compound; space group; case; theory; result
Ge₄SiC; P3m1, trigonal; pressure: 15 GPa; PBEsol; density of states within about 0.2 eV of the Fermi level 0.239 states/eV per atom
C₁₃H₆S₁₂; P1̄, triclinic; pressure: 0.5 GPa; WC; hole mass (harmonic mean over directions) 1.152 m_e